scandium hafnium nitride ScHf₃N₂ (No. 164), Nᵢ (q = 0) defect, 36-site supercell | r2SCAN+D3(BJ) | density of states within about 0.4 eV of the Fermi level 0.547 states/eV per atom
iron gallium germanide Fe₆GaGe (No. 187) | AM05 | density of states within about 0.4 eV of the Fermi level 0.768 states/eV per atom | spin polarisation near the Fermi level -24.67 % | largest spin moment on one atom 2.211 μB
Ca3PdGa3Ge2 (P31m), Si substituting for Ge, 1 in 6 | DFT-r2SCAN | density of states within about 0.4 eV of the Fermi level 0.330 states/eV per atom
Pd₆Ge₂S (No. 189) | DFT-r2SCAN | density of states within about 0.4 eV of the Fermi level 0.357 states/eV per atom
cesium barium cadmium selenide Cs₂BaCd₂Se₄ (No. 12), Sb(Se) defect (3-fold site), 1 of 12 replaced | r2SCAN+D4 (remark: doubtful: it includes the strain energy of another functional's geometry) | substitution energy 2.43 eV
KInH (R-3m), (11-20) surface, 10.2 Å film | DFT-PBEsol | work function 2.86 eV
potassium gold telluride KAuTe (No. 194), Sb(Te) defect, 1 of 8 replaced | DFT-HSE06 | computed gap between filled and empty levels 0.000 eV
Mg-Y compound Mg₅Y, thin (101)-oriented layer, approximately 13 Å in thickness, {301}-oriented with respect to the parent tetragonal axes | MGGAC | density of states within about 0.2 eV of the Fermi level 0.633 states/eV per atom
AgBrCl, V(Br) (q = 0) defect in a sheet, 36-site supercell | HSEsol (remark: doubtful: the run may have ended in a false, metastable or unconverged electronic or spin state) | density of states within about 0.4 eV of the Fermi level 0.626 states/eV per atom
MgMnVP₂O₈F₂ (No. 2), Vac(O) (q = 0) defect (site 3 of 4), 30-site supercell | DFT-r2SCAN | largest shift of a host atom 0.164 Å
MgCdZn2Se3S (Cm) | DFT-PBEsol | hole mass (harmonic mean over directions) 0.339 m_e | energy of mixing from MgCdZn2S4 and MgCdZn2Se4 in the R3m structure -6.491 meV/atom
Sn4Hg2Se2STe3 (Pm) | PBE0-1/3 | median energy of the optical transitions 3.665 eV
barium silver gold arsenide Ba₂AgAuAs₂ (No. 187), V(Au) (q = 0) defect, 24-atom cell, chemical potentials of the pure elements | DFT-PBEsol | formation energy 0.95 eV
1T-HfS2 (P-3m1), Ge substituting for S, 5.56% Ge | DFT-r2SCAN (remark: doubtful: the moment doesn't fit the electron count, so bands are partly filled on this k-mesh) | computed gap between filled and empty levels 0.000 eV
indium gallium antimonide InGa₄Sb₅ (No. 82), Pb(Ga) defect, 1 of 12 replaced | DFT (LDA) (remark: doubtful: it includes the strain energy of another functional's geometry) | substitution energy 1.15 eV
CdZnSeTe (No. 24), Teᵢ (q = 0) defect, 32-site supercell | DFT-r2SCAN | computed widest gap near the Fermi level 0.725 eV | computed gap between filled and empty levels 0.725 eV
NaLiZnTe2 (P3m1), (11-20) surface, 13.3 Å film | r2SCAN+SOC | ionization energy 4.92 eV
Ta₂TiSiC₄(112̄0) (No. 156), 4.9 Å slab | DFT-PBEsol (remark: doubtful: the gap is so narrow that the bands may be crossed or inverted) | computed smallest direct gap 0.270 eV
Sc2Mo2Cr7Co (Pm), far pair | DFT-r2SCAN | shortest distance between the two Co atoms 4.816 Å
La-Cu compound La₃Cu (No. 44), V(Cu) (q = 0) defect, 36-site supercell | DFT-PBEsol | density of states within about 0.4 eV of the Fermi level 1.241 states/eV per atom
scandium manganese germanide ScMnGe (No. 189) | SevenNet-l3i5 (machine-learned potential) | volume 16.4 Å³/atom
Ba-Sr-Ca compound Ba₃Sr₃Ca (No. 176), (0001) slab, 3.4 Å slab | r2SCAN+SOC (remark: doubtful: it includes the strain energy of another functional's geometry) | surface energy 0.38 J/m2
Ga2Al4As5Sb (R3), Be substituting for Al (next to 4 As), 1 in 16 | DFT-r2SCAN | lattice constant a 7.001 Å | lattice constant c 20.00 Å | mean distance from the doped site to its 4 nearest neighbours 2.338 Å | change in volume per atom -1.097 %
CrTe2I (C2/m), sheet, 1 layer | rVV10 | formation energy -0.18 eV/atom
Ba₂Sr₂P₂O (No. 139) | DFT (LDA) | elastic constant C13 26.68 GPa | elastic constant C33 102.6 GPa | elastic constant C44 21.45 GPa | Poisson's ratio (Hill average) 0.260 | longitudinal speed of sound in a polycrystal 4.566 km/s | transverse speed of sound in a polycrystal 2.602 km/s
SnGe11 (R3), As substituting for Ge (site 2 of 7), 1 in 44 | DFT (LDA) (remark: doubtful: it includes the strain energy of another functional's geometry) | substitution energy 0.52 eV
Al5GaP2As4 (C2) | DFT-r2SCAN | transverse speed of sound in a polycrystal 3.082 km/s | elastic Debye temperature 393.9 K
cesium nickel arsenide Cs₄NiAs₂ (No. 166), V(Cs) (q = 0) defect (4-fold site), 28-atom cell, chemical potentials of the pure elements | MACE-MPA-0 (machine-learned potential) | formation energy 1.02 eV
Cs₃TeO₃F₃ (No. 146), Cl(O) defect, 1 of 9 replaced | DFT-PBEsol | substitution energy 0.72 eV
double perovskite Ca₂FeOsO₆ (No. 14) | DFT-r2SCAN (remark: doubtful: the moment doesn't fit the electron count, so bands are partly filled on this k-mesh) | largest spin moment on one atom 4.031 μB
barium cobalt fluoride BaCoF₆ (No. 166) | DFT-r2SCAN | largest spin moment on one atom 3.474 μB
K₃ScH₄F₂ (No. 2) | G0W0+BSE | binding energy of the lowest direct exciton 2.112 eV | energy of the lowest bright exciton 4.476 eV | refractive index at 589 nm with excitons 1.623